crystal & symmetry & functional & result \\
\hline
ordered In$_{1.5}$Ga$_{0.5}$O$_3$ & Ia$\bar{3}$, no. 206 & r²SCAN shifted to the HSE06 gap & long-wavelength refractive index 1.98; ε$_∞$ 3.93; n at 589 nm 2.04; Abbe number V$_d$ 22; photon energy hν at the 1 per micron onset of direct absorption 3.50 eV; calculated onset–gap separation (E$_{onset}$ − E$_{gap}$) 0.75 eV \\
Li$_2$PbUBr$_8$ & P$\bar{1}$, no. 2 & r²SCAN+U & magnitude of the spin contribution to the uranium magnetic moment in the presence of SOC 1.83 μ_B; total spin magnetic moment with spin-orbit coupling 1.90 μB per formula unit \\
Sc4SiSe3 & I4/mmm & r²SCAN & Sc-3d N(E$_F$) per eV per Sc atom 0.71; Si-3p N(E$_F$) per eV per Si atom 0.10; Se-4p N(E$_F$) per eV per Se atom 0.053 \\
Mo$_2$CrGe & P4$_2$/mmc, no. 131 & r²SCAN & imaginary dielectric function ε$_2$ (interband only) at 3 eV 22; imaginary dielectric function ε$_2$ (interband only) at 5 eV 12 \\